Computed values

When a vanadium substitutional on Al in aluminium nitride (charge +1, spin 1/2, about Cs symmetry, nucleus: Al with 4 N at 1.87 to 1.92 Å, 3.14 Å from the atom with the most spin, mean of 2 alike) is calculated with r²SCAN on HSE06 geometries (remark: sensitive to the k-mesh; the isotropic part lacks core polarization), the isotropic component of the aluminum-27 hyperfine interaction is 13.1 MHz and the ²⁷Al anisotropic hyperfine constant b (A∥ = a + 2b) is 1.20 MHz.